Simulation summary

Within LAK on r2SCAN geometries, ZnO (P63mc) with Ta on 1.39% of the Zn sites (5.9×10²⁰ cm⁻³) (periodic array of neutral dopants, at the undoped r2SCAN lattice, site symmetry 3m, no spin-orbit coupling) (remark: not checked against measurements; another form is close in energy, and other methods may prefer it) is found to have a penetration of the Fermi level into the conduction band of the impurity-free host with as many electrons in a uniform positive background of 0.836 eV.
Si3Ge (P-4m2) with Bi on 1.56% of the Ge sites (1.9×10²⁰ cm⁻³) (ordered alloy, periodic array of neutral dopants, at the undoped r2SCAN lattice, no spin-orbit coupling) was studied in TASK on r2SCAN geometries (remark: not checked against measurements; the sampled k-points may miss some valleys), where its Fermi level relative to the conduction band minimum equals 0.268 eV.
Within DFT (r2SCAN), rutile GeO2:H (P42/mnm) with H_O on 1.04% of O sites, 7.5×10²⁰ cm⁻³ (non-SOC calculation, ordered array of neutral impurities, host at its undoped r2SCAN lattice constants) (remark: not checked against measurements; the Fermi level is uncertain) is found to have a Fermi level relative to the conduction band minimum of 0.699 eV.
heavily tellurium-doped InN (P63mc, 6.25% of the nitrogen replaced, 2.0×10²¹ dopant atoms/cm³) (non-SOC calculation, ordered array of neutral impurities, host at its undoped r2SCAN lattice constants) was studied in HSE06 on r2SCAN geometries (remark: not checked against measurements), where its EF − EC (rigid-band approximation, undoped host at the same electron concentration) equals 2.099 eV and its Fermi-level density of states N(EF) for the same number of electrons in rigid host bands equals 2.7e+21 per eV per cm³.